According to optB88-vdW, TiHf2Se3S3 [P1] has a hole mass (harmonic mean over directions) of 0.320 m_e. According to TASK, LuGeNO2 [Imma] has a hole mass (harmonic mean over directions) of 0.784 m_e. At the hybrid DFT (HSE06) level, Ge2Bi2S5 [P-3m1] (remark: doubtful) shows a hole mass (harmonic mean over directions) of 0.378 m_e. At the DFT (r2SCAN) level, Ca3AsBrCl2 [P4/mmm] shows a hole mass (harmonic mean over directions) of 0.435 m_e. According to DFT-LDA, ZnGa2S2Te2 [C2] has a hole mass (harmonic mean over directions) of 0.215 m_e, a shear modulus (Hill average) of 25.99 GPa, a Young's modulus (Hill average) of 65.75 GPa, a Poisson's ratio (Hill average) of 0.265 and a longitudinal speed of sound in a polycrystal of 4.004 km/s. According to DFT (r2SCAN), Si3CN4 [Pm] has a hole mass (harmonic mean over directions) of 0.609 m_e, a highest zone-centre vibration of the computed cell of 1101 cm⁻¹ and an energy of mixing from CN and SiN in the Pnnm structure of 178.9 meV/atom. According to SCAN+rVV10, CuScOSe [P4/nmm] (remark: doubtful) has a hole mass (harmonic mean over directions) of 0.598 m_e. According to HISS, Rb4Au2HCl [P2/m] (remark: doubtful) has a hole mass (harmonic mean over directions) of 0.976 m_e. According to DFT (r2SCAN), Cs2RuZnC6N6 [Fm-3m] has a hole mass (harmonic mean over directions) of 1.885 m_e. At the MGGAC level, Zn2Si2SbAs3 [C2] shows a hole mass (harmonic mean over directions) of 0.245 m_e. According to DFT (r2SCAN), Mg5Cd2Se7 [R3m] has a hole mass (harmonic mean over directions) of 0.553 m_e, a shear modulus (Hill average) of 16.86 GPa, a Young's modulus (Hill average) of 45.47 GPa, an elastic constant C11 of 77.91 GPa and an elastic constant C12 of 38.65 GPa. According to DFT (PBEsol), ZnHg2Pb2S5 [I-4m2] has a hole mass (harmonic mean over directions) of 0.797 m_e.